{"compound": "TaRuRhGe (100) surface", "space_group": "I-4m2, tetragonal", "system": "6.0 Å film", "method": "DFT-r2SCAN", "E_vac − EF [eV]": 4.55}